Calculated properties

* cubic Pt7Al [Fm-3m, no. 225], +1% uniaxial strain along [111]: SCAN+rVV10 (remark: doubtful: the average over energy may be far from the value at the Fermi level itself, and can even change the other way) density of states within about 0.2 eV of the Fermi level 1.004 states/eV per atom
* tetragonal Ti5Co4Al [P4/mmm, no. 123], -2% biaxial strain in the (110) plane: PBEsol (remark: doubtful) density of states within about 0.2 eV of the Fermi level 1.074 states/eV per atom, spin polarisation near the Fermi level 5.65 %, energy relative to the unstrained cell 8.611 meV/atom
* hexagonal WNi3 [P63/mmc, no. 194]: rSCAN density of states within about 0.2 eV of the Fermi level 0.902 states/eV per atom
* tetragonal Ti2ZrCo3 [P4/mmm, no. 123], on the lattice of Hf2ZrCo3: vdW-DF-cx density of states within about 0.2 eV of the Fermi level 1.156 states/eV per atom, spin polarisation near the Fermi level -13.29 %, largest spin moment on one atom 0.758 μB
* cubic Mn2CoSn [F-43m, no. 216], at 20 GPa: OFR2 (remark: doubtful) density of states within about 0.2 eV of the Fermi level 0.860 states/eV per atom, mean Fermi velocity 1.290 10⁵ m/s, spin polarisation near the Fermi level 98.98 %, largest spin moment on one atom 2.880 μB
* cubic VRu7 [Fm-3m, no. 225]: HISS (remark: doubtful) density of states within about 0.2 eV of the Fermi level 0.642 states/eV per atom
* tetragonal W3Ru4Ti [I4/mmm, no. 139], on the lattice of Nb3Ru4Ti: r²SCAN density of states within about 0.2 eV of the Fermi level 0.708 states/eV per atom, shear modulus (Hill average) 81.09 GPa, Young's modulus (Hill average) 218.6 GPa, elastic constant C11 341.7 GPa, elastic constant C12 162.1 GPa, elastic constant C13 209.0 GPa
* Ti2Ag3 [Cmcm]: PBEsol density of states within about 0.2 eV of the Fermi level 0.675 states/eV per atom, spin polarisation near the Fermi level 16.12 %, largest spin moment on one atom 0.732 μB, energy relative to the I4/mmm structure -41.39 meV/atom
* rhombohedral CoNi3GeSi3 [R3, no. 146], -3% biaxial strain in the (0001) plane: LDA density of states within about 0.2 eV of the Fermi level 0.398 states/eV per atom
* tetragonal YIn2AlAs4 [I4/mmm, no. 139]: PBEsol density of states within about 0.2 eV of the Fermi level 0.386 states/eV per atom
* ZrSc2Pt3In3 [Amm2]: PBEsol density of states within about 0.2 eV of the Fermi level 0.554 states/eV per atom
* tetragonal Hf3Ga2 [P4/mbm, no. 127]: LDA density of states within about 0.2 eV of the Fermi level 1.059 states/eV per atom
* orthorhombic Sc2IrCoGa4 [Amm2, no. 38]: r²SCAN density of states within about 0.2 eV of the Fermi level 0.634 states/eV per atom
* orthorhombic Cd2HgSeTe2 [Imm2, no. 44]: AM05 density of states within about 0.2 eV of the Fermi level 0.476 states/eV per atom
* Sn2NbSe3Te3 [P3m1]: r2SCAN+rVV10 density of states within about 0.2 eV of the Fermi level 0.464 states/eV per atom
* monoclinic Hf4Mo [C2/m, no. 12]: vdW-DF-cx density of states within about 0.2 eV of the Fermi level 1.027 states/eV per atom
* V6Zn2N [P4/mmm]: PBEsol density of states within about 0.2 eV of the Fermi level 0.865 states/eV per atom
* tetragonal Ti4Cu3 [I4/mmm, no. 139], on the lattice of Ti4Ag3: r²SCAN density of states within about 0.2 eV of the Fermi level 0.674 states/eV per atom
* monoclinic Hf2NiSi2 [C2/m, no. 12]: AM05 density of states within about 0.2 eV of the Fermi level 0.545 states/eV per atom
* CaCoSb2 [P4/nmm], at 4 GPa: HSE06 density of states within about 0.2 eV of the Fermi level 0.242 states/eV per atom, spin polarisation near the Fermi level 31.85 %, largest spin moment on one atom 1.772 μB
* hexagonal Os6BSi2 [P-62m, no. 189], on the lattice of Fe6BSi2: HSEsol density of states within about 0.2 eV of the Fermi level 0.444 states/eV per atom
* tetragonal CaFeO2 [P4/mmm, no. 123]: PBEsol density of states within about 0.2 eV of the Fermi level 0.456 states/eV per atom, mean Fermi velocity 3.769 10⁵ m/s, spin polarisation near the Fermi level -56.82 %, largest spin moment on one atom 2.558 μB
* rhombohedral Mg2NiGaO6 [R3, no. 146], +1% biaxial strain in the (0001) plane: GAM density of states within about 0.2 eV of the Fermi level 0.537 states/eV per atom, spin polarisation near the Fermi level -86.74 %, largest spin moment on one atom 0.191 μB
* hexagonal Sc3Pd2Al4 [P-6, no. 174]: LAK density of states within about 0.2 eV of the Fermi level 0.329 states/eV per atom